Computed values

Sn2W2Te5Se3 (Pm)
functional: rVV10
computed band gap: 0.0 eV